First-principles data

HgSnSe3 (P3m1), +1.2% uniaxial strain along [11-20] / LDA / calculated energy band gap: 0.00 eV
CsCl-type LiAg (Pm-3m), +1% uniaxial strain along [110] / PBE / calculated energy band gap: 0.00 eV
Hf3TiN4 (Pm-3m) / revPBE / calculated energy band gap: 0.00 eV
InAlPSb (R3m), at 3 GPa / r2SCAN / calculated energy band gap: 0.69 eV
InS (P6₃/mmc, no. 194), in the unit cell of InSe / B3LYP / calculated energy band gap: 1.48 eV; vs lab value: unstrained InS (β, orthorhombic, Pnnm): band gap = 2.07 eV (indirect)
ordered Si₀.₅Ge₂.₅N₄ (Pm, no. 6) / B3LYP / calculated energy band gap: 4.49 eV
orthorhombic BaTiO₃, +1% biaxial (001) strain at constant perpendicular cell length / PBE+U / calculated energy band gap: 2.73 eV; vs lab value: unstrained BaTiO3 (tetragonal, P4mm): band gap = 3.2 eV
Sb₂Se₂Te, two-dimensional crystal / LDA / calculated energy band gap: 0.69 eV
ordered PbSi₀.₅Ge₀.₅N₂ (P3m1, no. 156), +1% (0001) biaxial strain / LDA / calculated energy band gap: 0.59 eV
cubic PbTiO₃ (Pm3̄m, no. 221), starting from the Pm-3m structure / BLYP+U / calculated energy band gap: 2.25 eV
spinel Ni₂GeO₄, spin-restricted / PBEsol+U / calculated energy band gap: 0.00 eV
V₂AlO₄ (I4₁/amd, no. 141), -1.5% (001) biaxial strain / PBE / calculated energy band gap: 0.00 eV
Mg3PAs (Pmm2), +3% biaxial strain in the (010) plane / HSEsol / calculated energy band gap: 1.87 eV
cubic perovskite RbZnF3 (Pm-3m) / GW (G0W0@PBE) / calculated energy band gap: 7.41 eV
K₂BiAsSnS₆ (P3, no. 143), +1% (0001) biaxial strain / HSE06@PBE / calculated energy band gap: 1.81 eV
ordered GaAs₀.₅Sb₀.₅ (P3m1, no. 156), +2% (0001) biaxial strain / PBE+D3(BJ) / calculated energy band gap: 0.00 eV; vs lab value: unstrained GaAs0.5Sb0.5 (alloy, F-43m): band gap = 0.81 eV
Sr2HfSnO6 (I4/m), -3% uniaxial strain along [110] / PBE0@PBE / calculated energy band gap: 6.48 eV
ordered Al₀.₇₅Sc₀.₂₅N (P4̄3m, no. 215), +1.6% uniaxial deformation along [110] / PBE / calculated energy band gap: 3.20 eV
B₃AlN₂Sb₂ (P3m1, no. 156) / HSE06 / calculated energy band gap: 0.00 eV
Sb4N5 (I4/m) / PBE / calculated energy band gap: 0.00 eV
Cd₃Se₂Te (P3m1, no. 156) / r2SCAN / calculated energy band gap: 0.56 eV
ordered Ba₀.₅Ca₀.₅Se (R3̄m, no. 166), external pressure of 6 GPa / revPBE / calculated energy band gap: 1.64 eV
Co₂Ag₂Al₃ (Cm, no. 8), +2% uniaxial deformation along [001] / PBE / calculated energy band gap: 0.00 eV
GaAl₂BP₄ (Pmm2, no. 25) / HSE06 / calculated energy band gap: 1.55 eV
LaYAl2O6 (I-42m) / GW (G0W0@PBE) / calculated energy band gap: 5.27 eV
Rb₂Cu₂Ti₂PN₃ (Fmm2, no. 42) / LDA / calculated energy band gap: 0.58 eV
TlI (Fm3̄m, no. 225), +0.5% (001) biaxial strain / GW (G0W0@PBE) / calculated energy band gap: 3.36 eV; vs lab value: unstrained TlI (Cmcm): band gap = 2.79 eV
Ni₃Ga₂Sb₂ (C2/m, no. 12) / LDA / calculated energy band gap: 0.00 eV
Rb3Ta2NbO9 (P-3m1) / HSE06@PBE / calculated energy band gap: 3.60 eV
Ba₂LaTaO₆ (Fm3̄m, no. 225) / GW (G0W0@PBE) / calculated energy band gap: 4.84 eV
ordered Ga₀.₇₅Al₀.₂₅As (P3m1, no. 156) / WC / calculated energy band gap: 0.60 eV; vs lab value: Ga0.75Al0.25As (alloy, F-43m): band gap = 1.81 eV (film, 300 K, direct, reflectivity)
Ag₂CuSn (Pmm2, no. 25), +1.6% (001) biaxial strain / PBEsol / calculated energy band gap: 0.00 eV